1. CsAgZnS2 (Cmme): r2SCAN+SOC energy separation of the spin-split valence bands 0.00 meV, k-linear spin-splitting coefficient of the valence band 0.00 eV Å, CB spin splitting 0.00 meV, conduction-band spin-splitting coefficient α 0.00 eV Å
2. Hf2N2O (#1): r2SCAN+SOC energy separation of the spin-split valence bands 49 meV, CB spin splitting 0.00 meV, conduction-band spin-splitting coefficient α 0.07 eV Å
3. α-C2SH (Ca2H2O5Si): r2SCAN+SOC energy separation of the spin-split valence bands 0.00 meV, k-linear spin-splitting coefficient of the valence band 0.00 eV Å, CB spin splitting 0.00 meV, conduction-band spin-splitting coefficient α 0.00 eV Å
4. magnesium orthotellurate (Mg3TeO6) (#14): r2SCAN+SOC energy separation of the spin-split valence bands 0.00 meV, k-linear spin-splitting coefficient of the valence band 0.00 eV Å, CB spin splitting 0.00 meV, conduction-band spin-splitting coefficient α 0.00 eV Å
5. Li2SrTa2O7 (Cmcm): r2SCAN+SOC energy separation of the spin-split valence bands 0.00 meV, k-linear spin-splitting coefficient of the valence band 0.00 eV Å, CB spin splitting 0.00 meV, conduction-band spin-splitting coefficient α 0.00 eV Å
6. As4BaBi6O20 (#2): r2SCAN+SOC energy separation of the spin-split valence bands 0.00 meV, k-linear spin-splitting coefficient of the valence band 0.00 eV Å, CB spin splitting 0.00 meV, conduction-band spin-splitting coefficient α 0.00 eV Å
7. K2TlRh3F12 (R-3m): r2SCAN+SOC energy separation of the spin-split valence bands 0.00 meV, k-linear spin-splitting coefficient of the valence band 0.00 eV Å, CB spin splitting 0.00 meV, conduction-band spin-splitting coefficient α 0.00 eV Å
8. Y2MgSe4 (Pnma): r2SCAN+SOC energy separation of the spin-split valence bands 0.00 meV, k-linear spin-splitting coefficient of the valence band 0.00 eV Å, CB spin splitting 0.00 meV, conduction-band spin-splitting coefficient α 0.00 eV Å